{"formula": "palladium tin oxide Pd3SnO5", "sg": "Cmmm", "xc": "r2SCAN+rVV10", "energy of formation [eV per atom]": -0.91}